Simulation summary

| compound | space group | case | theory | result |
|---|---|---|---|---|
| Ag2GeS2Se | Cmc21 | - | HSE06 hybrid DFT | computed band gap 1.48 eV |
| O8TiW2 | C2/m | - | HSE06 hybrid DFT | computed band gap 3.77 eV |
| La2Mg5Zn12 | R-3m | - | r2SCAN+rVV10 | elongation of the equilibrium shape 1; flatness of the equilibrium shape 1.104; share of the equilibrium shape on its main form of face 17 %; mean surface energy of the equilibrium shape 1.20 J/m²; formation energy of a 5 nm particle -0.060 eV per atom; sphericity of the equilibrium shape 0.98 |
| Ba6O8Th | Fm-3m | - | r2SCAN meta-GGA | density 5.93 g/cm³; energy above competing phases 32 meV/atom; cohesive energy 5.75 eV/atom |
| L10 PtZn | - | neutral Zn vacancy | r2SCAN meta-GGA | change of the net moment by a vacancy 0.00 μB |
| La2SbSn | Cmcm | (131) surface | DFT (PBEsol) | surface energy 0.82 J/m² |
| PtYZn | Pnma | (100) surface | r2SCAN meta-GGA | surface energy 1.40 J/m² |
| O3Rb3Y | C2/m | (11-1) surface | r2SCAN meta-GGA | ionization potential 2.91 eV |